Simulation summary

| formula | space group | case | theory | remark | result |
|---|---|---|---|---|---|
| tetragonal AgAsO4Zn | I-4 | +0.75% biaxial strain in the (001) plane | MACE-MPA-0 (machine-learned potential) | - | total energy per atom referenced to zero strain 0.403 meV/atom; average in-plane stress (tensile positive) 0.547 GPa |
| monoclinic Se2Te | C2 | -3% uniaxial strain along [010] | optB88-vdW | doubtful: it relaxed to a cell whose proportions differ from the given one's by over 8% | total energy per atom referenced to zero strain 2.506 meV/atom; uniaxial stress σ (positive in tension) -0.963 GPa |
| BaAl2O4 | P6322 | -1.5% uniaxial strain along [0001] | r²SCAN | - | total energy per atom referenced to zero strain 2.315 meV/atom; uniaxial stress σ (positive in tension) -3.098 GPa |
| rhombohedral GaN | R3m | +1.6% biaxial strain in the (0001) plane | PET-MAD-S 1.6 (machine-learned potential) | - | total energy per atom referenced to zero strain 7.620 meV/atom; average in-plane stress (tensile positive) 6.610 GPa |
| orthorhombic AlO3Y | Imma | -1% uniaxial strain along [100] | r²SCAN | - | total energy per atom referenced to zero strain 1.159 meV/atom; uniaxial stress σ (positive in tension) -3.691 GPa |
| rhombohedral ordered Si0.5Ge0.5 | R-3m | +3% biaxial strain in the (11-20) plane | WC | - | total energy per atom referenced to zero strain 20.88 meV/atom; average in-plane stress (tensile positive) 4.900 GPa |
| monoclinic Cl2PtS2 | C2/m | +1.6% uniaxial strain along [010] | vdW-DF3-opt2 | - | total energy per atom referenced to zero strain 1.531 meV/atom; uniaxial stress σ (positive in tension) 1.611 GPa |
| tetragonal ordered In0.25Ga0.25Al0.5N | P-42m | +1.6% biaxial strain in the (110) plane | PBEsol | - | total energy per atom referenced to zero strain 6.727 meV/atom; average in-plane stress (tensile positive) 5.759 GPa |
| monoclinic ordered Mg0.25Cd0.5Hg0.25S | Pm | +1.2% uniaxial strain along [001] | MS-PBEl | - | total energy per atom referenced to zero strain 0.502 meV/atom; uniaxial stress σ (positive in tension) 0.615 GPa |
| rhombohedral Al4C3 | R-3m | +3.6% shear strain between [0001] and [11-20] | rVV10 | - | total energy per atom referenced to zero strain 4.981 meV/atom; shear component of the stress tensor 3.768 GPa |
| CsIF6 | R-3 | +2% biaxial strain in the (10-10) plane | LDA | - | total energy per atom referenced to zero strain 2.020 meV/atom; average in-plane stress (tensile positive) 0.957 GPa |
| ZnCd4SSe4 | Imm2 | +4.5% shear strain between [100] and [010] | PBEsol | - | total energy per atom referenced to zero strain 1.747 meV/atom; shear component of the stress tensor 0.476 GPa |